Computed values

Crystal & Space group & Case & Functional & Remark & Result \\
\hline
a free-standing (0001) film of 4 cation layers cut from hexagonal (P-3m1) La2O3 & - & indexed on a 3.9 × 3.9 × 6.1 Å cell, 2×2 cell, with 1 × (3 O replaced by 2 N) on each face per 53 Å² cell & one-shot HSE06 on r²SCAN+rVV10 orbitals and geometries & not checked against measurements & E_surf (mean of both faces, relative to the crystal and free NH3 and H2O at 0 K) 2.81 J m⁻²; energy relative to the bulk hexagonal (P-3m1) phase and free NH3 and H2O at 0 K 1169.4 meV per cation; energy to replace 3 O of the bare film with 2 N, using NH3 and producing H2O (negative if favored) 6.946 eV; change in ionization potential relative to the bare film (from the bulk VBM, averaged over both surfaces) -0.30 eV \\
adsorbate-free Mo(110) & - & band of the Si-C stretch of CH3 bonded to Si (one mode per cell) at the reacting site before the step Cl* + SiMe3* → SiMe3Cl (earlier: SiMe3Cl dissociates at its bond to Cl), 1.1 nm² per periodic cell & r²SCAN+rVV10 & such values missed their lab check in r2SCAN+rVV10 & harmonic wavenumber 662 cm^-1 \\
bare (11-20) face of 4H-SiC & - & C atom (bonded to 3 H and N; one of 8 alike) of intact adsorbed Hf(NMe2)4, adsorbed at a surface density of 0.93 × 10¹⁴ per cm² & r²SCAN ΔSCF on r²SCAN+rVV10 geometries & not checked against measurements; partly dissociated, with a bond stretched by over 18% & carbon 1s core-electron binding-energy shift relative to C bonded to 3 H and N in gaseous Hf(NMe2)4, averaged over 8 such atoms 0.62 eV; initial-state component of the C 1s core-level shift (CLS) with respect to C bonded to 3 H and N in the free Hf(NMe2)4 molecule, averaged over the 8 such atoms 2.09 eV; final-state (screening) contribution to the C 1s core-level shift relative to C bonded to 3 H and N in gaseous Hf(NMe2)4, a mean over 8 such atoms -1.47 eV \\
elementary step *CH3CCH2 → *CH3CCH + *H on the Si/Ti-terminated (131) facet of TiSi2 (C54 structure, a < b < c) & - & - & optB88-vdW//rev-vdW-DF2 & not checked against measurements & reaction energy for separately adsorbed reactants and products -0.12 eV \\
Ce-doped polar orthorhombic HfO2 (Pca2₁) with Ce on 6.25% of cation sites & - & Hf30Ce2O64 SQS (one configuration), (001) film strained biaxially by +1%, collective polarization reversal, anions crossing the cation planes, Pbcm-mediated & GGA-PBEsol & not checked against measurements & polarization reversal barrier 169.5 meV per formula unit; energy difference between the reversed and initial states at fixed dopant positions -0.1 meV per formula unit; spontaneous polarization Ps (half the switched charge along c) 70.2 μC/cm2 \\
first intermediate in the aqueous cleavage of the Si-O bond of SiF3-OSi(OH)3 (a cluster model of SiO2) by acetic acid & - & 3 further explicit waters, etchant at 1 mol/L, associative path; at this point: adduct & ωB97M-V/SMD//B3LYP-D4 & - & WBI(Si–O_leaving) 0.72; charge of the central Si in Knizia's intrinsic atomic orbital scheme 2.04 e; IAO charge q(O) of the leaving atom -1.03 e \\
a free-standing (011) film of 8 cation layers cut from polar orthorhombic (Pca21) ZrO2 & - & polar axis c, with 1 × (O replaced by NH) on each face per 38 Å² cell & PBEsol on r²SCAN+rVV10 geometries & not checked against measurements & parent-crystal ΔE vs. bulk monoclinic (P21/c) 52.3 meV per cation \\
amorphous In-Ga-Zn oxide (In:Ga:Zn = 2:1:1) & - & O atom (bonded to 3 In; 3.48 Å from the defect) at an O vacancy holding one H (charge -1; as H on metal; the missing O was bonded to 1 In, 1 Ga and 1 Zn; nearest metals Ga at 1.5 Å, In at 1.9 Å, Zn at 2.4 Å, Ga at 3.4 Å and Ga at 3.6 Å) & r2SCAN meta-GGA & not checked against measurements; a learned potential made the glass; it may ionize in a larger cell; metals trap two of the electrons, and in HSE06 such forms are almost never as stable as charge +1; without the cell's charged background, about 0.2 eV higher per unit of positive charge; with the core hole its sign may differ & initial-state O 1s core-level binding energy shift relative to the O average in the defect-free film -0.64 eV; defect-induced initial-state shift in the O 1s binding energy of the same atom -0.12 eV \\
Pd interstitial in a-TaB2 & - & relaxed from the largest voids, site-averaged & PBEsol on r²SCAN geometries & not checked against measurements; a learned potential made the glass; the glass settled further at some sites & E_sol (ref. bulk Pd) 0.41 eV \\
aqueous HF/H3O⁺ cleavage of the Ge–Ge bond in GeH(OH)2–GeH3, a cluster model for germanium & - & associative route in 1 M pre-associated etchant with 3 extra explicit solvent waters & ωB97M-V/SMD//B3LYP-D4 & this method missed its lab check; the change with temperature is unreliable; ωB97M-V's barriers for Ge and SiGe are far above those from measured etch rates & overall free-energy barrier ΔG‡ (80 °C, largest climb from the reactants or any earlier minimum, even an off-pathway one) 165.4 kJ mol⁻¹; lg(k/s⁻¹) per bond from Eyring theory at 80 °C and c(preassociated etchant) = 1 mol/L -11.6 \\
TiN(111)/o-Hf0.5Zr0.5O2/TiN(111) heterostructure with extra O at an areal density of 5.6 nm⁻² & - & added O atom (bonded to 1 Hf at 2.04 Å and 3 Ti at 2.13 to 2.15 Å; 1.2 Å outside the electrode's outer plane that the polarization points towards) at interstitial O (1.2 Å outside the electrode's outer plane that the polarization points towards) in a stack & PBEsol ΔSCF on r²SCAN geometries & atoms' shifts narrowly missed their lab check; one small model of the interface; the oxide has a head-to-head domain wall; includes a wider rearrangement of the stack; atoms move off their sites; the oxide's binding energies are probably too high & O 1s BE (vs. EF, calibrated to one measured line) 531.42 eV \\
SiOCN (amorphous, 11 at% H, model formula Si40O40N18C10H14) & - & reaction Si-N + H2S → Si-SH + H-N of one molecule with one Si-N bond, attack on Si bonded to 1 O and 3 N, at one 1.72 Å bond chosen for a low-energy TS, the leaving N linked to 1 H and 2 Si with angles of 116° and 116° to that bond & r²SCAN on r²SCAN+rVV10 geometries & not checked against measurements; the glass is a bond-switching model & relative energy ΔE of the reactant complex (free gas + empty glass = 0) -0.22 eV \\
nickel monosilicide & No. 62 & O at a vacancy trap on the Si sublattice, O coordinated by 1 Si and 3 Ni & PBEsol on rescaled r²SCAN geometries & not checked against measurements & vacancy trapping energy of interstitial oxygen neglecting zero-point energy (positive when trapping is favorable) 1.10 eV; O–vacancy binding energy (relative to interstitial O, positive for attraction, with r2SCAN ZPE correction) 1.11 eV \\
isolated slab with 6 metal-atom layers built from bulk P42/nmc HfO2 in the (101) orientation & - & indexed on a 3.6 × 3.6 × 5.2 Å cell, with 2 H2O taken up on each face, doped with 1 La for Hf and 1 interstitial H per 45 Å² cell, dopants in the second cation layer at the face with the lower vacuum level before doping & r²SCAN+rVV10 & not checked against measurements; the doped film is only metastable; sensitive to the arrangement of H & mean change on doping in the bond vectors of cation layer 1, counted from the face with the higher vacuum level before doping 0.06 angstrom; mean change on doping in the bond vectors of cation layer 2, counted from the face with the higher vacuum level before doping 0.14 angstrom; mean change on doping in the bond vectors of cation layer 3, counted from the face with the higher vacuum level before doping 0.21 angstrom; mean change on doping in the bond vectors of cation layer 4, counted from the face with the higher vacuum level before doping 0.25 angstrom; mean change on doping in the bond vectors of cation layer 5, counted from the face with the higher vacuum level before doping 0.50 angstrom; mean change on doping in the bond vectors of cation layer 6, counted from the face with the higher vacuum level before doping 0.55 angstrom \\
Zn on Hf's site near the interface of amorphous HfO2 on amorphous InGaZn4O7 & - & 2.5 Å into the amorphous HfO2 from interface 1, at a site bonded to 7 O & HSE06 hybrid DFT & one site in one model; a metastable level; this method missed its lab check; includes rebonding & configuration-coordinate difference ΔQ between the 0 and -1 charge states 19.2 amu^½ Å \\
amorphous In-Zn-O with In:Zn = 1:2 & - & Zn atom (bonded to 4 O at 1.95 to 2.03 Å) (the higher in coupling of 2 such), defect-free, melt-quenched sample 6 & LAK on r²SCAN geometries & such values missed their lab check; a learned potential made the glass & ⁶⁷Zn quadrupolar coupling constant C_Q 15.7 MHz \\
o-hafnia & No. 29 & Ta_Hf, charge -1, spin 1, about C1 symmetry, nucleus: O with 3 Hf at 2.03 to 2.14 Å, 3.54 Å from the atom with the most spin & HSE06 hybrid DFT & the electron may be partly the host's own & integrated p spin density inside the atomic PAW sphere 0.007 electrons \\
antipolar orthorhombic (Pbca) ZrO2 doped with 12.5 cat.% Sc, charge-compensated by oxygen vacancies on 3.12% of the O sites & - & polar-phase (111) in-plane lattice, ε∥ = -2%, this phase in its lowest-energy epitaxial orientation, single quasirandom Zr28Sc4O62 supercell & HSE06 on r²SCAN+rVV10 geometries & not checked against measurements & calculated energy band gap (counting any defect levels) 5.18 eV \\
Ta(OH)3I2 + H2O → Ta(OH)4I + HI (gas-phase protonolysis) & - & - & transition-state theory with Eckart tunneling on PW6B95-D3(BJ)//ωB97X-D3(BJ) & the same calculation in ωB97M-V missed its lab check on rates; overstated, as the saddle lies below the reactants & log₁₀ of the second-order rate constant (cm³ molecule⁻¹ s⁻¹) in the infinite-pressure limit at 100 °C -12.7; log₁₀ of the second-order rate constant (cm³ molecule⁻¹ s⁻¹) in the infinite-pressure limit at 200 °C -13.0; log₁₀ of the second-order rate constant (cm³ molecule⁻¹ s⁻¹) in the infinite-pressure limit at 300 °C -13.2; log₁₀ of the second-order rate constant (cm³ molecule⁻¹ s⁻¹) in the infinite-pressure limit at 400 °C -13.3 \\
tungsten & No. 229 & substitutional Ar on the W site at the 1/2⟨111⟩ edge dislocation, b = 1/2⟨111⟩, line direction ⟨112⟩, slip plane (110), defect spacing of 7.7 Å along the line & GGA-PBEsol & - & bulk value of the shortest Ar bond length 2.73 angstrom; Lowdin charge of Ar, bulk 0.47 e \\
wurtzite beryllium oxide & - & (B_Be–B_Be) defect complex, charge state 0 & r2SCAN meta-GGA & such values missed their lab check & initial-state O 1s BE shift vs. pristine bulk (one atom, 1.7 Å from defect center) -0.68 eV; average change in oxygen 1s binding energy from its perfect-crystal value for 2 atoms 1.9 Å from the defect center (initial-state approximation) 0.86 eV; average change in oxygen 1s binding energy from its perfect-crystal value for 2 atoms 2.1 Å from the defect center (initial-state approximation) 0.61 eV; initial-state O 1s BE shift vs. pristine bulk (one atom, 2.3 Å from defect center) 0.75 eV; initial-state O 1s BE shift vs. pristine bulk (one atom, 3.6 Å from defect center) -1.90 eV \\
ZnO:P (P6₃mc) with [P] = 5.9×10²⁰ cm⁻³ (1.39% of Zn sites) & - & neutral impurities periodically arranged on sites of 3m symmetry, undoped crystal's r2SCAN cell dimensions, no spin-orbit interaction & r2SCAN meta-GGA & not checked against measurements; the Fermi level is uncertain & EF − E_CBM 1.469 eV \\
a free-standing (001) film of 8 cation layers cut from polar orthorhombic (Pca21) Hf0.5Zr0.5O2 & - & polar axis c, Hf and Zr in alternate planes, in-plane lattice relaxed, with areas as cut, bare, faces named by its polarization as cut & r²SCAN+rVV10 & this method missed its lab check; the film left that phase as it relaxed, and what it became depends on the search & cation interlayer relaxation Δd_7,8 vs. bulk (counted from the P+ surface) 4.1 % \\
the first transition state in the aqueous cleavage of the Si-F bond of Si(OH)3-F by water & - & 1 further explicit water, in pure water, associative path; at this point: Si-O forms & B3LYP-D4/C-PCM & - & Si-F bond distance (bond to the leaving group) 1.648 angstrom; imag. freq. (abs. value) 125 cm^-1; length of the partially formed Si-O bond 2.227 angstrom; bond angle between the attacking and departing groups 178 deg \\